Calculated properties

formula, space group, system, functional, result
cubic BiAuGd, "F-43m, No. 216", -, r²SCAN, shear modulus G 8 GPa; Young's modulus of elasticity 22 GPa
FeIr3, Pmm2, -, r²SCAN, volume magnetization μ0M 0.00 T; abs(P(EF)) 0.0 %; energetic preference for ferromagnetism over the lowest-lying alternative ordering -80 meV per magnetic atom
hexagonal AlNiLa2I, "P6_3/mmc, No. 194", spin polarisation off, r²SCAN, calculated direct gap Eg^dir 0.33 eV
tetragonal MoCs2Cl4, "P4/mmm, No. 123", -, HSEsol, heat of formation -1.7 eV/atom
rock-salt MnO, Fm-3m, -, PBE0, magnetization M 0.0 μB per atom
tetragonal Al2MgS4, "I-4, No. 82", -, GGA-PBE, density 2.17 g cm⁻³; energy above the convex hull of competing phases 6 meV atom⁻¹; E_coh 4.14 eV/atom
rhombohedral YCa2SbO6, "R3, No. 146", -, r2SCANh, average volume per atom 13 Å3/atom
orthorhombic Cu2SiSe3, "Imm2, No. 44", -, r²SCAN, heat of formation -0.3 eV/atom